Mo2Ru3RhSi2 [I4mm] was studied in MS-PBEl, where its ΔEf equals -0.43 eV/atom.
Sc3Ag2 [P-3m1] was studied in HSE (remark: doubtful: it includes the strain energy of another functional's geometry), where its ΔEf equals -0.06 eV/atom.
Cu2MgIn2Se5 [Cm] was studied in GGA-PBEsol, where its ΔEf equals -0.55 eV/atom.
Mo5Al [Cmmm] was studied in HSE (remark: doubtful: it includes the strain energy of another functional's geometry), where its ΔEf equals 0.01 eV/atom.